Calculated properties

crystal, space group, method, K0 [GPa]
V₂Al₃, P4/m, PET-MAD-S 1.6 (machine-learned potential), 127
Ba2Ni3Ga, Pmm2, PET-OMat-S (machine-learned potential), 48
GaAl4Sb5, Cm, PET-OMat-S+D3(BJ) (machine-learned potential), 53
cubic K2SiH6, Fm-3m, DFT (r2SCAN), 21